According to DFT-PBEsol, Cs2NaFeF6 (space group Fm-3m, No. 225) ((001) plane strained biaxially by -4.5%) has a calculated band gap of 1.4 eV.
According to optB86b-vdW, VAlO3 (space group R-3, No. 148) ((0001) plane strained biaxially by -3%) has a N(E) within ~0.2 eV of EF of 0.372 states/eV per atom, a spin polarization ratio near the Fermi energy of -85.74 % and a maximum local spin moment of 0.867 μ_B.
At the DFT-PBEsol level, NiCu3 (space group C2/m) (+0.75% biaxial strain in the (001) plane) shows a longest Cu bond length in the first coordination shell of 2.527 angstrom and a strain perpendicular to the (001) plane of -0.908 %.
According to MACE-MPA-0 (machine-learned potential), PbSrTi2O6 (space group P4/mmm) (at 20 GPa) has a V/N of 11 A^3/atom.